Simulation summary

Compound; Space group; Case; Theory; Remark; Result
Y2OS2; P2_1/c, No. 14; Zr_Y, Wyckoff site 4e at 0.08, 0.14, 0.32, growth conditions giving the lowest defect formation energy; r2SCAN with HSE06 band edges; further charges may be stable; formation energy for E_F in the middle of the band gap -0.29 eV
HfO2; -; Fe migration by the interstitial mechanism, monoclinic, charge +3, unpaired electrons: 3; r2SCAN meta-GGA; "If the spin changes on the way, to 5 unpaired electrons, the barrier in r2SCAN could be as low as 3.09 eV; If the spin changes on the way, to 5 unpaired electrons, the barrier in HSE06 could be as low as 2.86 eV; this method missed its lab check"; migration energy for three-dimensional diffusion 3.42 eV
Mg8B5N10I; Imma, No. 74; B_N, 16j site at (0.14, 0.12, 0.1), most favorable growth conditions for the defect; r2SCAN with HSE06 band edges; further charges may be stable; ΔE_f(q = -2) with the Fermi energy at the VBM 10.94 eV
monoclinic zirconia; -; Y–vacancy pair moving on the Zr sublattice, q = -5; r2SCAN meta-GGA; The guest and the vacancy have formal charges of one sign, so they may repel, and be kept together only by the definition; "E_m along [0 0 1] 2.37 eV; highest transition state energy for dopant hopping 2.23 eV; two-dimensional migration barrier ΔE_m in the (1 0 0) plane (upper limit) 2.85 eV; upper-bound estimate of the three-dimensional migration energy barrier 3.74 eV"
CaF2; Fm-3m; vacancy of F next to interstitial H; HSE06 hybrid DFT; the atom fills the vacancy; total magnetic moment in charge state 0 0 Bohr magnetons
V4WMo3(011) surface; Pmmm, No. 47; VMo termination above VMo and VW; r2SCAN meta-GGA; -; work function φ 3.83 eV
rhombohedral lithium tantalate; -; V_O migration, q = +2; RPA+ on HSE06's orbitals; not checked against measurements; E_mig for one 2.79 Å hop (second-shortest jump length) 1.28 eV
Mg8Ir2Au(112) surface; C2/m, No. 12; Mg termination above Mg6Ir2Au; r2SCAN meta-GGA; -; outward shift δz of outer Mg atoms with respect to mid-slab -0.25 angstrom